Calculated properties

fluorine interstitial (F_i) in a-In-Ga-Zn-O with In:Ga:Zn = 4:2:3, site where it relaxes to a fluoride ion in the -1 charge state, F coordinated to two In (2.25, 2.28 Å) and one Zn (2.29 Å), Fermi level at the CBM, referenced to ½F2
functional: HSE06 (relaxed in HSE06)
remark: a learned potential made the glass; not checked against measurements; one site in one model
ΔE_f (charge -1): -3.08 eV

Y-doped polar orthorhombic ZrO2 (Pca2₁) with Y on 6.25% of cation sites and charge-compensating vacancies on 1.56% of O sites, (001) thin film under 0% biaxial strain, one quasirandom Zr30Y2O63 supercell
functional: r²SCAN+rVV10
average dynamical charge of Y, Born (transverse): 3.99 e
average dynamical charge of Zr, Born (transverse): 5.34 e
average dynamical charge of O, Born (transverse): -2.67 e

amorphous In-Ga-Zn oxide (In:Ga:Zn = 5:1:6), Zn atom (bonded to 5 O; 3.76 Å from the defect) at interstitial H (charge -1; as a hydroxyl; nearest metals Zn at 2.1 Å, In at 2.4 Å, Zn at 2.5 Å, Zn at 2.6 Å and Zn at 2.9 Å)
functional: HSE06 on r²SCAN geometries
remark: such values missed their lab check; a learned potential made the glass; the structure isn't a minimum in HSE06; it may ionize in a larger cell; metals trap two of the electrons, and in HSE06 such forms are almost never as stable as charge +1; includes a lasting rearrangement of the glass
⁶⁷Zn NQCC (C_Q): 17.6 MHz

bare Ru(0001) surface, reaction [C2H3O2]* + MoCl5 → Cl* + [C2H3O2]MoCl4* at a full inhibitor layer of acetic acid (bound by AcOH → C2H3O2* + ½ H2; 7.6 per nm²), in-plane cell area 1.57 nm²
functional: r²SCAN+rVV10
remark: not checked against measurements; the adsorbed precursor is ionized, so this holds only at about one per cell
activation barrier from the adsorbed state: 2.33 eV

the reaction Al(N(CH3)2)2* + RhF6* → Al(N(CH3)2)2F* + RhF5* on Al/Rh-terminated RhAl(110)
functional: harmonic transition-state theory on optB88-vdW//rev-vdW-DF2
remark: the same calculation in rev-vdW-DF2 missed its lab check on barriers; the path may rise further; only an estimate, as no saddle converged; further bonds break past the saddle
300 °C reverse rate constant per site at unit coverages, log10(k/s⁻¹): -25.4

gaseous CF2Br, name: bromodifluoromethyl radical
functional: B2GP-PLYP-D3(BJ)//ωB97X-D3(BJ)
remark: not checked against measurements
vertical ionisation energy (VIE): 9.74 eV
VEA: 0.70 eV
adiabatic electron affinity (EA_a): 2.19 eV
negative-ion vertical detachment energy: 3.67 eV

gaseous AlMe2(NH2), name: amidodimethylaluminium
functional: ωB97X-D3(BJ)
distance from central Al to ligand C: 1.955 Å
r(Al-N): 1.777 Å
C–Al–C angle: 123 degrees
C–Al–N angle: 119 degrees

B at the Σ = 9 (221)[1-10] symmetric tilt grain boundary in fcc Rh, interstitial segregant, 1.15 atoms/nm² of boundary
functional: r²SCAN + Landauer transport
remark: this method missed its lab check on pure metals' clean boundaries; may not be converged
solute-induced increase in specific grain boundary resistance: 0.015 fΩ m²
RA product: 0.419 fΩ m²
mean electron reflectivity: 48.6 %
specific Landauer conductance (per unit area): 1.160 ×10¹⁵ S/m²